{"formula": "monoclinic BiCaSe3", "sg": "C2/m", "xc": "DFT (PBEsol)", "remark": "without LO-TO splitting", "top zone-centre optical mode [1/cm]": 208}
{"formula": "rhombohedral Zn2Mo", "sg": "R-3m", "xc": "DFT (PBEsol)", "remark": "without LO-TO splitting", "top zone-centre optical mode [1/cm]": 229}
{"formula": "rhombohedral K5H4F", "sg": "R-3m", "case": "[0001]–[11-20] shear strain: +1.2%", "xc": "hybrid DFT (HSE06)", "remark": "without LO-TO splitting", "top zone-centre optical mode [1/cm]": 803}
{"formula": "trigonal Ge2In2STe4", "sg": "P-3m1", "xc": "r2SCAN+rVV10", "remark": "without LO-TO splitting", "top zone-centre optical mode [1/cm]": 199}